DFT results

r2SCAN+rVV10 predicts that SiMe3Cl adsorbed on fluorinated MgO(111), with 13.1 bridging F per nm² (undissociated, 1.09 molecules/nm²) (remark: not checked against measurements) has an adsorption energy (negative if bound) of -0.30 eV.
rev-vdW-DF2 predicts that the W(CH3)6/WSi2(112) adsorption system (tetragonal phase, Si-terminated, 14.5 Si/nm² preadsorbed) (in-plane cell area 1.24 nm²) (remark: this method missed its lab check on clean surfaces; an adsorbed state may be short-lived; the search may have missed a lower arrangement of the layer) has an adsorption energy (negative if bound) of -0.69 eV.